DFT results

Y2AuZn16 in R3m | r2SCAN meta-GGA | formation energy per atom: -0.31 eV atom⁻¹